[r2SCAN] ZrMoP in P-62m (remark: metallic, and in good metals electrons carry most of the heat): electronic heat conductivity λe at 300 K by the Wiedemann–Franz–Lorenz law = 14 W m⁻¹ K⁻¹, bulk modulus divided by modulus of rigidity = 1.71, speed of longitudinal sound waves = 6.97 km s⁻¹, S-wave velocity VS = 4.00 km s⁻¹, average sound velocity = 4.44 km s⁻¹, characteristic Debye temperature Θ = 525 K, amorphous limit of the lattice thermal conductivity = 1.3 W m⁻¹ K⁻¹
[r2SCAN] PdTeSe in P21/m: g(EF) = 0.40 per eV per atom
[r²SCAN+U+rVV10] Fe2O(CO3)2 in C2/c: mean Bader atomic volume of iron = 9.0 Å3, mean Bader atomic volume of carbon = 3.0 Å3, mean Bader atomic volume of oxygen = 15.4 Å3
[r²SCAN+rVV10] Gd2GeCl2 in P-3m1: electron effective mass = 0.38 m_e
[r2SCAN] corundum-type Mg4Ta2O9: elastic tensor component C11 = 297 GPa, elastic tensor component C12 = 121 GPa, elastic tensor component C13 = 85.7 GPa, elastic tensor component C33 = 291 GPa, elastic tensor component C44 = 76.8 GPa, elastic tensor component C14 = 14.3 GPa
[r2SCAN] Ti3SnH2 in Ama2: mean Bader atomic volume of titanium = 12.2 Å3, mean Bader atomic volume of tin = 27.9 Å3, mean Bader atomic volume of hydrogen = 5.8 Å3
[r2SCAN] orthorhombic BiTaO4: shear modulus of elasticity = 48.7 GPa, E-modulus = 126 GPa, negative ratio of transverse to axial strain = 0.30, volumetric mass density = 9.06 g/cm^3, K = 105 GPa, universal anisotropy = 0.38 [experiment: BiTaO4 (phase not stated): density 9.149 g/cm³ (from XRD lattice parameters)]
[r²SCAN+U] K3CaNi2F9 in P-3m1: electron effective mass mn* (density of states) = 20 m_e, conduction band effective density of states Nc at 300 K = 2.2e+21 per cm³, spacing of the two lowest conduction bands in the spin channel of the CBM = 0.06 eV, E(VB) − E(VB−1) in the spin channel of the valence-band maximum = 0.00 eV
[r2SCAN] TaOsSb in F-43m: mean Bader atomic volume of tantalum = 15.3 Å3, mean Bader atomic volume of osmium = 22.7 Å3, mean Bader atomic volume of antimony = 21.3 Å3
[r2SCAN] Cs2PaU3O12 in R-3m: Vzz(Cs) = -0.25 ×10²¹ V/m², ηQ(Cs) = 0.00, magnitude of the Cs quadrupole coupling constant = 0.021 MHz, highest Cs NQR frequency = 0.004 MHz
[r2SCAN] In5Ga in Cmmm: width of the photon-energy range with hyperbolic dispersion = 0.00 eV, average imaginary part of the interband relative permittivity (800–2500 nm) = 43
[r2SCAN] Rh2AuGe4 in R-3m: mean Bader atomic volume of rhodium = 17.6 Å3, mean Bader atomic volume of gold = 21.9 Å3, mean Bader atomic volume of germanium = 15.9 Å3
[HSE06] Mg2CrTaO6 in P21/m: computed min. direct gap = 3.94 eV, computed band gap including spin-orbit coupling = 3.92 eV
[r²SCAN+rVV10 shifted to the HSE06 gap] RhBr2Cl in Fddd: threshold energy for direct absorption of 1 per micrometer = 2.95 eV, computed absorption onset energy minus bandgap = 0.07 eV, threshold energy for direct absorption of 10 per micrometer = 3.05 eV, linear absorption coefficient (direct transitions, 589 nm) = 0.00 per μm, ideal solar cell efficiency for a 0.5 μm thick absorber with direct absorption only = 5.0 %
[r²SCAN shifted to the HSE06 gap] Li3AlF6 in Pna21: refractive index in the long-wavelength limit = 1.37, high-frequency relative permittivity = 1.88, index of refraction at 589 nm = 1.37, zero-frequency electronic birefringence Δn(0) = 0.005, birefringence value (Δn) at λ = 589 nm = 0.005, Abbe coefficient = 140 [experiment: refractive index 1.3714]
[r2SCAN] Sc6SiAs2Se3 in C2/m: unscreened free-electron (Drude) plasma energy = 4.03 eV, lowest unscreened intraband plasma energy over electric-field directions = 3.79 eV, lowest volume plasmon energy Ep = 17.77 eV, solar absorptance αs (opaque) = 60 %, luminous transmittance of a 10 nm thick film = 41 %, width of the photon-energy range with hyperbolic dispersion = 0.00 eV
[r²SCAN+rVV10] CsAgAl2Cl8 in P-3: ΔE(VB1–VB2) = 0.00 eV
[r²SCAN+rVV10] LiPbPaS4 in Imma: c-axis hole effective mass = 0.61 m_e, effective mass of holes in the a direction = 1.2 m_e, hole effective mass along b = 3.1 m_e
[r²SCAN+rVV10] Cs5CuP2 in P63/mmc: mean Bader atomic volume of cesium = 39.3 Å3, mean Bader atomic volume of copper = 23.4 Å3, mean Bader atomic volume of phosphorus = 42.1 Å3
[HSE06] ZrCoRuAl in F-43m: computed VBM–CBM gap = 0.45 eV
[HSE06] Cs2CuAmCl6 in Fm-3m: computed VBM–CBM gap = 1.23 eV
[r²SCAN shifted to the HSE06 gap] NaLi2AsS4 in I-42m: refractive index at 589 nm (E ⊥ c) = 2.21, refractive index n in the crystallographic c direction at λ = 589 nm = 2.16
[r2SCAN] TbHoO2(CN2) in P3m1: electron effective mass mn* (density of states) = 0.75 m_e, conduction band effective density of states Nc at 300 K = 1.6e+19 per cm³, energy separation between the two lowest conduction bands = 1.17 eV, effective hole mass = 2.9 m_e, m*_DOS,h = 7.7 m_e, valence band effective density of states Nv at 300 K = 5.4e+20 per cm³
[r2SCAN] Ti4MnGa3 in Pmm2: volumetric mass density = 5.96 g/cm^3